Computed values

Formula; Symmetry; System; Theory; Remark; Result
tetragonal ScPtCu; No. 107; -; TM; -; energy of formation -0.65 eV/atom
monoclinic Ag₂In₂SeSTe₂; No. 5; -; DFT-PBEsol; -; energy of formation -0.29 eV/atom
tetragonal In₂CdF₄; No. 139; -; DFT (LDA); without LO-TO splitting; top optical phonon 367 cm-1
cubic K₂NaIrH₆; No. 225; -; r2SCAN+D3(BJ); -; static permittivity 7.3
triclinic ScBi₂SbS₆; No. 1; uniaxially strained by +2.4% along [001], zero transverse strain; DFT (r2SCAN); without LO-TO splitting; top optical phonon 352 cm-1
monoclinic Rb₂Li₂ThO₄; No. 12; -; rMS-RPBEl; -; mean electron mass 0.49 m_e
rhombohedral MgCdSe₂; No. 160; uniaxially strained by -3.6% along [0001]; SevenNet-0 (machine-learned potential); -; "energy relative to the unstrained cell 5.947 meV/atom; uniaxial stress, positive in tension -1.765 GPa"
CaRu2SiGe; I4mm; -; hybrid DFT (HSE06); -; lowest optical phonon at the zone centre (negative if imaginary) 155.1 cm⁻¹
tetragonal GeSi₃; No. 115; -; DFT (LDA); -; volume 20.4 Å³/atom
orthorhombic Na₂Se; No. 43; -; RS-DDH; -; calculated band gap 3.27 eV
tetragonal Al₃NP₂; No. 115; -; DFT (r2SCAN); -; mean electron mass 0.26 m_e
trigonal MoRuIrO₆; No. 156; -; DFT (r2SCAN); -; energy of formation -1.14 eV/atom
tetragonal TaNb₂Mo₂Rh; No. 107; under an applied pressure of 16 GPa; DFT-PBEsol; -; lowest optical phonon at the zone centre (negative if imaginary) 81.79 cm⁻¹
rhombohedral Pb₄GeS₄Se; No. 160; -; r2SCAN+rVV10; -; hole mass (harmonic mean over directions) 0.133 m_e
rhombohedral CaZnAl₂; No. 166; -; hybrid DFT (HSE06); -; "elastic constant C13 26.42 GPa; elastic constant C33 58.64 GPa; elastic constant C44 29.71 GPa; Poisson's ratio (Hill average) 0.224; longitudinal speed of sound in a polycrystal 5.481 km/s; transverse speed of sound in a polycrystal 3.268 km/s"
tetragonal CaMgSe₂; No. 123; ε_biax = -0.5% in the (100) plane; DFT-PBEsol; -; volume 22.7 Å³/atom
Hf3Te2Se; R32; -; HISS; without LO-TO splitting; top optical phonon 208 cm-1
tetragonal Co₄Al₄SiGe₃; No. 107; -; SevenNet-l3i5 (machine-learned potential); -; bulk modulus 129 GPa
monoclinic TaPt₂Se₄STe; No. 8; -; rVV10; -; bulk modulus 44 GPa
orthorhombic VIr₃; No. 59; -; TPSS; doubtful: it includes the strain energy of another functional's geometry; energy relative to the P63/mmc structure 53.31 meV/atom
trigonal BaFeAsO₆; No. 149; -; MACE-MPA-0 (machine-learned potential); "not the ground state; without LO-TO splitting"; top optical phonon 597 cm-1
HfCuAl; P4/nmm; -; optPBE-vdW; -; volume 17.0 Å³/atom
Al2AsSb; Pmn21; on the lattice of Ga2AsSb; DFT (r2SCAN); -; calculated band gap 1.13 eV
rhombohedral Ga₄AlAs₃Sb₂; No. 160; ε_biax = -1.2% in the (101̄0) plane; HISS; -; volume 24.3 Å³/atom